Simulation summary

Compound & System & Functional & Remark & E$_{ads}$ − E$_{ads}$(clean surface), positive if weaker [eV] \\
\hline
RhH(PF$_{3}$)$_{4}$ on the (111) surface of rhodium precovered with 7.6 hydrogen atoms per nm² & supercell area of 1.57 nm² & rev-vdW-DF2 & this method missed its lab check on clean surfaces; it binds differently on the clean surface & -0.26 \\
BH$_{3}$ adsorbate on Ru(10$\bar{1}$5) precovered with acetylacetonate (acac) at an areal density of 1.8 nm⁻² & 1.69 nm² cell, acac: acetylacetonate & optB88-vdW//rev-vdW-DF2 & the same calculation in rev-vdW-DF2 missed its lab check on clean surfaces; the clean surface's cell may differ in width & -0.10 \\
BH$_{2}$ adsorbate on Mo(321) precovered with acetylacetonate (acac) at an areal density of 1.8 nm⁻² & 1.67 nm² cell, acac: acetylacetonate & optB88-vdW//rev-vdW-DF2 & the same calculation in rev-vdW-DF2 missed its lab check on clean surfaces; the layer has a lower arrangement that the search missed; the clean surface's cell may differ in width & -0.04 \\
HI on Si-terminated Mo$_{3}$Si(110) with 6.7 I atoms per nm² preadsorbed & supercell area of 1.35 nm² & rev-vdW-DF2 & this method missed its lab check on clean surfaces; an adsorbed state may be short-lived; it binds differently on the clean surface & 0.26 \\
CH$_{3}$-precovered (7.9 nm⁻²), Si-terminated TaSi$_{2}$(10$\bar{1}$2) with adsorbed Si$_{3}$H$_{8}$ & supercell area of 1.53 nm² & rev-vdW-DF2 & this method missed its lab check on clean surfaces; the surface itself rearranges; the layer rearranges into a lower form than its reference; an adsorbed state may be short-lived; it may split as it lands; the layer has a lower arrangement that the search missed; the clean surface was searched harder than the layer; it binds differently on the clean surface & 0.75 \\
Sc(N(CH3)2)3 adsorbed on Al/Sc-terminated Al3Sc(111) precovered with 3.4 CH3CH(CH2)CH3 per nm² & supercell area of 2.03 nm² & rev-vdW-DF2 & this method missed its lab check on clean surfaces; it binds differently on the clean surface & 1.95 \\
CH$_{3}$-precovered (8.6 nm⁻²), Al-terminated Al$_{3}$Ta(110) with adsorbed Al(CH$_{3}$)$_{2}$Cl & supercell area of 1.4 nm² & rev-vdW-DF2 & this method missed its lab check on clean surfaces; the layer has a lower arrangement that the search missed; it binds differently on the clean surface & 0.96 \\
CH$_{2}$OH adsorbate on Ir(211) precovered with acetylacetonate (acac) at an areal density of 1.6 nm⁻² & 1.82 nm² cell, acac: acetylacetonate & r2SCAN+rVV10//rev-vdW-DF2 & the same calculation in rev-vdW-DF2 missed its lab check on clean surfaces; an adsorbed state may be short-lived; the layer has a lower arrangement that the search missed; the search may have missed a lower arrangement of the layer; the clean surface's cell may differ in width & 0.05 \\
Co(acac)3 adsorbed on Si-terminated CoSi2(111) precovered with 16.1 Si per nm² & 1.49 nm² cell, acac: acetylacetonate & optB88-vdW//rev-vdW-DF2 & the same calculation in rev-vdW-DF2 missed its lab check on clean surfaces; it binds differently on the clean surface & -0.87 \\
Ni(iPr-amd)2 adsorbed on Al/Ni-terminated NiAl(110) precovered with 2.4 CH3 per nm² & 1.64 nm² cell, iPr-amd: N,N'-diisopropylacetamidinate & RPBE//rev-vdW-DF2 & the same calculation in rev-vdW-DF2 missed its lab check on clean surfaces; it binds differently on the clean surface & 0.14 \\
SiH$_{2}$Cl$_{2}$ on Co/Si-terminated CoSi(100) with preadsorbed acac (2.6 nm⁻²) & 1.56 nm² cell, acac: acetylacetonate & optB88-vdW//rev-vdW-DF2 & the same calculation in rev-vdW-DF2 missed its lab check on clean surfaces; it may split as it lands; an adsorbed state may be short-lived; the clean surface's cell may differ in width; it binds differently on the clean surface & 0.94 \\
Al(CH3CH(CH2)CH3)3 adsorbed on Al-terminated θ-CuAl2(001) precovered with 1.6 hfac per nm² & 1.83 nm² cell, hfac: hexafluoroacetylacetonate & optB88-vdW//rev-vdW-DF2 & the same calculation in rev-vdW-DF2 missed its lab check on clean surfaces; the surface itself rearranges; it may split as it lands; an adsorbed state may be short-lived; it binds differently on the clean surface & 0.20 \\
Al(CH3CH(CH2)CH3)3 adsorbed on Al-terminated RuAl(100) precovered with 6.2 CO per nm² & supercell area of 1.61 nm² & r2SCAN+rVV10//rev-vdW-DF2 & the same calculation in rev-vdW-DF2 missed its lab check on clean surfaces; the layer rearranges into a higher form than its reference, and a lower one may exist; an adsorbed state may be short-lived; it binds differently on the clean surface & 0.01 \\
SiH2I adsorbed on Si-terminated IrSi(011) (axes b < a < c) precovered with 2.5 CH2CHCH2 per nm² & supercell area of 1.57 nm² & RPBE//rev-vdW-DF2 & the same calculation in rev-vdW-DF2 missed its lab check on clean surfaces; an adsorbed state may be short-lived & 0.56 \\
Ni(CH2CHCH2)Cp adsorbed on Ni/Si-terminated NiSi(111) precovered with 2.6 Si per nm² & supercell area of 1.16 nm² & RPBE//rev-vdW-DF2 & the same calculation in rev-vdW-DF2 missed its lab check on clean surfaces; it binds differently on the clean surface & 0.08 \\